Calculations on Zr2SiAsTe2 in P-4m2 with r2SCAN+rVV10 yield a main component Vzz of the EFG tensor at As of -17.3 ×10²¹ V/m², an electric field gradient asymmetry η at the arsenic nucleus of 0.00, an As quadrupolar coupling magnitude of 130 MHz, a max. NQR freq. (As) of 64.9 MHz, a main component Vzz of the EFG tensor at Te of -3.19 ×10²¹ V/m² and an electric field gradient asymmetry η at the tellurium nucleus of 0.67.

With r2SCAN meta-GGA, we obtain for ZrCuZn₅ in P4/mmm (remark: metallic, and in good metals electrons carry most of the heat) a B/G of 1.87, a compressional wave velocity of 4.96 km/s, a transverse sound velocity of 2.77 km/s, a Debye sound velocity vD of 3.09 km/s, a Debye temperature (ΘD) of 366 K and a lower limit of lattice thermal conductivity of 0.93 W/m·K.

Calculations on Y₃Ni₂Al₇ in R3̄m with r2SCAN meta-GGA yield a mean Bader effective charge QB of Y of 1.48 e, a mean Bader effective charge QB of Ni of -2.75 e and a mean Bader effective charge QB of Al of 0.15 e.

Calculations on the 193Ir Mössbauer parameters of LiIrCdH₆ in F4̄3m with r2SCAN meta-GGA yield an Ir Mössbauer shift δ (w.r.t. Ir metal) of 0.39 mm/s and a ΔEQ(Ir) of 0.00 mm/s.

Calculations on Rb₃Re₂OBr₁₀ in I4/mmm with r2SCAN+rVV10 yield a formation energy of -1.1 eV atom⁻¹.

With r2SCAN meta-GGA, we obtain for NbRuPtGa in I-4m2 an avg. Bader vol. (Nb) of 12.4 Å³, an avg. Bader vol. (Ru) of 16.7 Å³, an avg. Bader vol. (Pt) of 19.0 Å³ and an avg. Bader vol. (Ga) of 12.3 Å³.

Calculations on C7H2ClF3O2 in P21/c with r2SCAN+rVV10 yield an electron effective mass along a direction 13° from [100] of 1.5 m_0, an electron effective mass along the b axis of 2.6 m_0 and an electron effective mass at 13° from the normal to the ab plane of 4.7 m_0.

With r2SCAN meta-GGA, we obtain for Zr₄PtAu in P4/mcc an avg. Bader vol. (Zr) of 18.7 Å³, an avg. Bader vol. (Pt) of 24.6 Å³ and an avg. Bader vol. (Au) of 25.0 Å³.

Calculations on C₈H₁₂N₂O₄S₂Zn in P2₁ with r2SCAN+rVV10 yield an avg. Bader vol. (N) of 10.5 Å³, an avg. Bader vol. (H) of 5.3 Å³, an avg. Bader vol. (Zn) of 10.2 Å³, an avg. Bader vol. (C) of 7.1 Å³, an avg. Bader vol. (O) of 16.4 Å³ and an avg. Bader vol. (S) of 27.6 Å³.

With r2SCAN meta-GGA, we obtain for LiMgPO4 in Pnma an elastic modulus c11 of 175 GPa, an elastic modulus c12 of 59.1 GPa, an elastic modulus c13 of 50.9 GPa, an elastic modulus c22 of 186 GPa, an elastic modulus c23 of 38.6 GPa and an elastic modulus c33 of 219 GPa.

With HSE06 hybrid DFT, we obtain for BaSrCu₂As₂ in P3̄m1 a calculated band gap of 0.2 eV.

With r2SCAN meta-GGA, we obtain for CuNiSe₂ in P1̄ a bulk modulus B0 of 64 GPa.

With r2SCAN meta-GGA, we obtain for Pd₁₂GaSn₃ in P4/mmm a density of states at the Fermi energy of 0.59 per eV per atom.

Calculations on Ba₂Bi₂Se₅ in P3̄m1 with r2SCAN+rVV10 yield an electron effective mass of 0.34 m_0.

With r2SCAN meta-GGA, we obtain for Y₂Pt₅B in Cm a volume of 18 A^3/atom.

With r2SCAN+rVV10, we obtain for RbKSiTe3 in P-1 a shortest Si–Te bond length of 2.47 Å, a shortest K–Te bond length of 3.47 Å and a shortest Rb–Te bond length of 3.59 Å.

With HSE06 hybrid DFT, we obtain for Ba₂SiSe₂S₂ in P2₁/m a calculated band gap of 3.7 eV.

With r2SCAN meta-GGA, we obtain for La3IrIn3Ge2 in P-62m (remark: metallic, and in good metals electrons carry most of the heat) a B/G of 1.60, a compressional wave velocity of 4.19 km/s, a transverse sound velocity of 2.45 km/s, a Debye sound velocity vD of 2.71 km/s, a Debye temperature (ΘD) of 278 K and a lower limit of lattice thermal conductivity of 0.60 W/m·K.

Calculations on C18H30CdN4O6S2 in P-1 with r2SCAN+rVV10 yield an elastic modulus c44 of 3.5 GPa, an elastic modulus c55 of 8.3 GPa, an elastic modulus c66 of 8.3 GPa, an elastic modulus c14 of 1.7 GPa, an elastic modulus c15 of 1.0 GPa and an elastic modulus c16 of -5.4 GPa.

With r2SCAN meta-GGA, we obtain for Y₇Ni₂S₂ in Imm2 a local magnetic moment on Ni of 0.08 μ_B.

With r2SCAN shifted to the HSE06 gap, we obtain for RbHfTiN₃ in Cmcm a na(589 nm) of 3.12, a b-axis refractive index at 589 nm of 2.82 and a refractive index along the c axis at 589 nm of 3.09.

Calculations on La₄Ir in Cmce with r2SCAN meta-GGA yield an avg. Bader vol. (La) of 36.0 Å³ and an avg. Bader vol. (Ir) of 36.4 Å³.

Calculations on Zr₂TiNi₄As₄ in Pm with r2SCAN meta-GGA yield a formation energy of -0.8 eV atom⁻¹.

With r2SCAN meta-GGA, we obtain for Mg₂PtIn₈ in P4/mmm an ε″ (interband, 0.5 eV) of 187, an ε″ (interband, 0.75 eV) of 99, an ε″ (interband, 1 eV) of 63, an ε″ (interband, 1.25 eV) of 49, an ε″ (interband, 1.5 eV) of 44 and an ε″ (interband, 2 eV) of 22.